{"formula": "amorphous Si3N4 with 4.3×10¹⁴ cm⁻² NH2 and 4.3×10¹⁴ cm⁻² NH", "case": "MoCl5 adsorbed on a full inhibitor layer of HCOOH (bound by HCOOH + NH2* → CHO2* + NH3; 4.3 per nm²), less one molecule per cell,, 1.16 nm² of surface per supercell", "xc": "transition-state theory on HSE06-D3(BJ)//r2SCAN+rVV10", "remark": "not checked against measurements; one patch of a glass that a learned potential made; the slab has a lower form; with estimated vibrations", "Arrhenius E_des for intact molecular desorption at 400 °C [eV]": 1.35, "250 °C rate constant for desorption as the intact molecule, as log10(k/s⁻¹)": 4.6, "400 °C rate constant for desorption as the intact molecule, as log10(k/s⁻¹)": 7.5, "550 °C rate constant for desorption as the intact molecule, as log10(k/s⁻¹)": 9.3}
{"formula": "gas-phase dissociative electron attachment e⁻ + SnMe(NH2)3 → Sn(NH2)3⁻ + CH3", "xc": "PBE0-D3(BJ)//ωB97X-D3(BJ)", "remark": "not checked against measurements", "thermochemical onset at 0 K [eV]": 0.80}
{"formula": "the reaction Co(acac)3(g) + 2 SiH3CH3(g) → CoSi2(s) + 2 CH3CCH(g) + 3 CH2CO(g) + C2H4(g) + 3 CO(g) + 15/2 H2(g)", "case": "acac: acetylacetonate", "xc": "RPBE//rev-vdW-DF2", "remark": "this method missed its lab check, putting depositions too far uphill", "ZPE-uncorrected reaction energy (electronic energies only) [eV]": 11.32, "reaction free energy at 200 °C with each gas at 1 bar [eV]": 0.15, "reaction free energy at 300 °C with each gas at 1 bar [eV]": -1.81, "reaction free energy at 400 °C with each gas at 1 bar [eV]": -3.78}
{"formula": "amorphous In-Ga oxide (In:Ga = 3:1)", "case": "O atom (bonded to 4 In at 2.10 to 2.32 Å), defect-free, quenched sample 2", "xc": "LAK on r2SCAN geometries", "remark": "such values missed their lab check; a learned potential made the glass", "nuclear quadrupole coupling constant C_Q of ¹⁷O [MHz]": 3.46}